DFT results

compound	symmetry	case	method	γ_surf [J m⁻²]
SmAg3Se3	R-3	(0001) surface	DFT-r2SCAN	0.21
tetragonal Mn4FeAl5 intermetallic	P4/mmm, tetragonal	(105) face	DFT-r2SCAN	1.57